Simulation summary

The (211) surface of tetragonal Fe2B (I4/mcm) was studied in r2SCAN meta-GGA, where its work function φ equals 4.7 eV. In experiments on Fe2B (I4/mcm), the work function is 3.3 eV. LaCu3Sb2 (Cmcm) was studied in r2SCAN+rVV10, where its D$_{calc}$ equals 7.97 g/cm³, its E$_{hull}$ (compound itself excluded from the hull) equals 160 meV/atom, its atomisation energy per atom equals 4.11 eV/atom and its total DOS at the Fermi energy equals 0.29 per eV per atom.